{"compound": "Ru(0001), with a quarter layer of O in hcp hollows (2×2)", "system": "C atom (bonded to 2 H and 2 C; 1.5 Å above the adsorbate-free surface's top heavy atom) of intact adsorbed butanal, coverage 0.99 per nm²", "method": "RPBE ΔSCF on r2SCAN+rVV10 geometries", "remark": "its lab check passed, but had no case like this", "C 1s XPS peak position on a Fermi-referenced binding-energy scale calibrated with one measured line [eV]": 284.29}
{"compound": "O_i in amorphous InGaZnO₄ generated with a cooling rate of 3 K/ps", "system": "site hosting a peroxide anion at net defect charge 0, cation–O distances 1.98 Å (Ga) and 2.13 Å (In) for one atom, 2.01 Å (Zn) and 2.23 Å (In) for the other", "method": "HSE", "remark": "a learned potential made the glass; not checked against measurements, and a related check on crystals missed; a single hole may be bound too weakly; one site in one model", "effective Hubbard correlation energy U of the defect [eV]": -0.26}
{"compound": "Ca₂Pd₃Sb₄", "space_group": "I4/mmm, no. 139", "system": "cell and coordinates from the r²SCAN meta-GGA", "method": "r2SCAN + spin-orbit coupling + Boltzmann transport with a constant mean free path", "remark": "not checked against measurements", "Δρ⊥/ρ0 (orbital, averaged over three axes, Bλ = 100 T·nm) [%]": 3.7, "Δρ⊥/ρ0 (orbital, averaged over three axes, Bλ = 1000 T·nm) [%]": 81, "relative resistivity change from orbital motion in a longitudinal magnetic field, averaged over three axes at Bℓ = 100 T nm [%]": 1.2, "relative resistivity change from orbital motion in a longitudinal magnetic field, averaged over three axes at Bℓ = 1000 T nm [%]": 15}
{"compound": "surface-bound CH₃NH₂ on silicon-terminated tetragonal MoSi₂(112)", "method": "r2SCAN+rVV10//rev-vdW-DF2", "remark": "the same calculation in rev-vdW-DF2 missed its lab check", "binding energy to the surface (negative if bound) [eV]": -1.41, "formation energy E_f with respect to gaseous CH₄, NH₃ and H₂ [eV]": -0.26}
{"compound": "gas-phase reaction Se(iBu)2 → SeH(iBu) + Me2C=CH2", "method": "PBE0-D3(BJ)", "imaginary frequency of the transition state (absolute value) [cm^-1]": 1782, "breaking C-H bond length in the transition state [angstrom]": 1.293, "breaking Se-C bond length in the transition state [angstrom]": 2.768, "forming Se-H bond length in the transition state [angstrom]": 1.942}
{"compound": "bare alpha-Al₂O₃ (0001)", "system": "surface O atom (bonded to 3 Al; 0.1 Å below the surface's top heavy atom; one of 21 alike)", "method": "r2SCAN on r2SCAN+rVV10 geometries", "Q_Bader of O (ground state) [e]": -1.64, "O Bader charge (core-hole state, incl. hole charge) [e]": -0.92}
{"compound": "reaction Al(CH3CH(CH2)CH3)2* + Ti(N(CH3)2)2Cl2* → Al(CH3CH(CH2)CH3)2Cl* + Ti(N(CH3)2)2Cl* on Al-terminated γ-TiAl(110)", "method": "harmonic transition-state theory on r2SCAN+rVV10//rev-vdW-DF2", "remark": "the same calculation in rev-vdW-DF2 missed its lab check on barriers; the slab's lower magnetic state isn't used", "log10(kf/s⁻¹) at 200 °C, per site at unit coverages": 6.8, "log10(kf/s⁻¹) at 300 °C, per site at unit coverages": 7.9, "log10(kf/s⁻¹) at 400 °C, per site at unit coverages": 8.7, "base-10 logarithm of the per-site reverse rate constant in s⁻¹ at 300 °C and unit coverages": 7.3}
{"compound": "Cl-covered Si(111)", "system": "reaction SiCl2(g) + Cl* → SiCl3* (insertion in a surface bond) at a surface Si atom, surface supercell of 1.15 nm²", "method": "HSE06-D3(BJ)//r2SCAN+rVV10", "remark": "not checked against measurements", "adsorption energy before reaction (negative if bound) [eV]": -0.35, "product energy referenced to the separated reactants [eV]": -0.99}
{"compound": "4H-SiC", "system": "sulfur dopant on a carbon site, C_h site, net magnetic moment 1 μB when the charge is +1 and 0 μB when it is 0", "method": "DD-r2SCAN", "remark": "such values missed their lab check", "full width at half maximum of the emission band at 0 K for hole capture at charge 0 [eV]": 0.51}
{"compound": "the reaction C6H6* → cyclo[CCHCHCHCHCH]* + H* on Mo(111)", "method": "harmonic transition-state theory on RPBE//rev-vdW-DF2", "log10 of the forward rate constant in s⁻¹ at 200 °C": 3.7, "log10 of the forward rate constant in s⁻¹ at 300 °C": 5.5, "log10 of the forward rate constant in s⁻¹ at 400 °C": 6.7, "base-10 logarithm of the per-site reverse rate constant in s⁻¹ at 300 °C and unit coverages": 5.8, "log10 of the reactive sticking probability at 300 °C": -6.9}
{"compound": "ZnO", "system": "antimony dopant on a zinc site, charge +2, spin 1/2, about C3v symmetry, nucleus: Zn with 4 O at 1.96 to 2.05 Å, 5.16 Å from the atom with the most spin", "method": "r2SCAN on HSE06 geometries", "remark": "this charge is never the stable one", "zinc-67 nuclear quadrupole coupling constant (NQCC) [MHz]": 12.5, "net spin within the atom's Voronoi cell [electrons]": 0.003}
{"compound": "freestanding (110)-oriented rutile GeO₂ (P42/mnm) film 4 cation layers thick", "system": "εxx = εyy = +2%, clean slab", "method": "r2SCAN+rVV10", "remark": "not checked against measurements", "average metal–oxygen bond distance for surface O bonded to 2 cations [angstrom]": 1.81, "Bader partial charge averaged over surface oxygen atoms bridging 2 cations [e]": -1.20, "average metal–oxygen bond distance for surface O bonded to 3 cations [angstrom]": 1.94, "Bader partial charge averaged over surface oxygen atoms bridging 3 cations [e]": -1.25}
{"compound": "one Se atom on free-standing pristine hexagonal bilayer SiO2", "system": "where it lands", "method": "rev-vdW-DF2 on r2SCAN+rVV10 geometries", "total spin moment Ms [Bohr magnetons]": 2}
{"compound": "slab of AlN(0001) passivated with NH₂ on ¾ of its uppermost Al atoms and NH₃ on the remaining ¼, at an added HF coverage of 6.0 per nm²", "system": "cell area 1.00 nm²", "method": "r2SCAN+rVV10", "remark": "the polar slab has an unscreened field", "average Bader charge on added H atoms coordinated to 1 N [e]": 0.42, "d(H-N), mean for added H bonded to 1 N [angstrom]": 1.026}
{"compound": "Si–O scission in SiO₂ by F⁻(aq) with NH₄⁺(aq) (cluster model: Si(OH)₂F-OSi(OH)₃)", "system": "extra explicit H2O: 3, etchant: 1 mol/L, preassociated, mechanism: associative", "method": "LC-ωPBE-D3(BJ)/SMD//B3LYP-D4", "remark": "this method missed its lab check; the change with temperature is unreliable", "log10 k (Eyring, per bond, k in s⁻¹, 80 °C, 1 M preassociated etchant)": 2.5}
{"compound": "amorphous HfO2 with 6.7 OH per nm²", "system": "reaction [C2H2N3]* + Hf(NMe2)4 → NMe2* + [C2H2N3]Hf(NMe2)3* (Hf(NMe2)4 = tetrakis(dimethylamido)hafnium) at a full inhibitor layer of 1,2,4-triazole (bound by triazole + OH* → C2H2N3* + H2O; 4.2 per nm²), 1.19 nm² cell", "method": "rev-vdW-DF2//r2SCAN+rVV10", "remark": "not checked against measurements; an unconfirmed saddle; one patch of a glass that a learned potential made", "transition-state energy referenced to the reactants at infinite separation [eV]": 0.14, "transition-state energy relative to the adsorbed state [eV]": 1.26}